We ran r2SCAN+U on CsFe2O4 (P-1) and found that its V/N is 15.4 Å³ per atom.
We ran PBE+U on manganous oxide (P63/mmc) and found that its density is 5.12 g/cm3. Experiment gives MnO (Fm-3m) a density of 5.39 g/cm³ (single crystal, 298 K).
When UHfTe3 (Cmcm) is calculated with DFT-PBE, the net magnetic moment μ is 0.65 μB/atom.
We ran r2SCAN+U on CeAl2PuO6 (I-42m) and found that its density is 8.32 g/cm3 and its E_hull (compound itself excluded from the hull) is 3 meV per atom.